Li2AgAsI6 (R-3, no. 148)
functional: PBE0
volume: 31.9 Å³ per atom